{"compound": "HfO2 in the polar orthorhombic Pca2_1 structure with Gd replacing 12.5% and Ge replacing 6.25% of the cations, charge-balanced by vacancies on 3.12% of the O sites", "system": "fully relaxed, single Hf26Gd4Ge2O62 SQS", "method": "r2SCAN+rVV10", "effective coordination number of O": 3.1, "mean bond length of O [Å]": 2.099}
{"compound": "tetragonal (P42/nmc) phase of Hf0.5Zr0.5O2 doped with In on 18.8% of cation sites, with 4.69% of the O sites vacant for charge compensation", "system": "fully relaxed, single Hf13Zr13In6O61 SQS", "method": "r2SCAN+rVV10", "remark": "the tetragonal cell is distorted, and is tetragonal only on average; nearer to cubic than to tetragonal", "effective coordination number of O": 3.5, "mean bond length of O [Å]": 2.155}
{"compound": "Ca-substituted polar orthorhombic Hf0.5Zr0.5O2 with Ca on 3.12% of cation sites and 1.56% of the O sites vacant to compensate it", "system": "(111) thin film under -3% biaxial strain, one quasirandom Zr16Hf15CaO63 supercell", "method": "r2SCAN+rVV10", "effective coordination number of O": 3.4, "mean bond length of O [Å]": 2.116}
{"compound": "antipolar Pbca phase of HfO2 with 6.25% of the cations replaced by Gd, another 3.12% by Ti and 1.56% of the O atoms removed for charge compensation", "system": "fully relaxed, single Hf29Gd2TiO63 SQS", "method": "r2SCAN+rVV10", "effective coordination number of O": 3.4, "mean bond length of O [Å]": 2.126}
{"compound": "antipolar Pbca phase of Hf0.5Zr0.5O2 with 6.25% Ti substitution on the cation sublattice", "system": "in-plane lattice fixed to the polar phase's (001) plane at +3% biaxial strain, most stable orientation of this phase, one Hf15Zr15Ti2O64 special quasirandom structure", "method": "r2SCAN+rVV10", "effective coordination number of O": 3.4, "mean bond length of O [Å]": 2.148}
{"compound": "monoclinic (P21/c) HfO2 with Gd on 6.25% of the cation sites, Ce on 3.12% of the cation sites and compensating vacancies on 1.56% of the O sites", "system": "stress-free, one quasi-random Hf29Gd2CeO63 cell", "method": "r2SCAN+rVV10", "effective coordination number of O": 3.4, "mean bond length of O [Å]": 2.136}
{"compound": "Gd-substituted polar orthorhombic Hf0.5Zr0.5O2 with Gd on 6.25% of cation sites and 1.56% of the O sites vacant to compensate it", "system": "in-plane lattice fixed to the polar phase's (001) plane at 0% biaxial strain, most stable orientation of this phase, one Hf15Zr15Gd2O63 special quasirandom structure", "method": "r2SCAN+rVV10", "effective coordination number of O": 3.4, "mean bond length of O [Å]": 2.141}
{"compound": "cubic (B1) GaN with 8.33% cation-site Zn and 8.33% anion-site O substitution", "system": "fully relaxed, single Ga44Zn4N44O4 SQS", "method": "r2SCAN+rVV10", "effective coordination number of O": 5.9, "mean bond length of O [Å]": 2.170}